Al(CH3)2Cl adsorbed on (110)-oriented, Al/Ir-terminated IrAl after prior adsorption of 7.8 Cl atoms per nm², periodic surface cell of 1.02 square nanometres / rev-vdW-DF2 (remark: the surface itself rearranges; the layer rearranges into a higher form than its reference, and a lower one may exist; an adsorbed state may be short-lived; it may split as it lands) / shortest Al–Ir bond length between adsorbate and surface 2.76 angstrom / nearest-neighbor distance from adsorbate Al to surface Al 3.16 angstrom / shortest Cl–Al bond length between adsorbate and surface 2.31 angstrom / d(Al–C) in the adsorbate 1.99 angstrom / d(Al–Cl) in the adsorbate 2.37 angstrom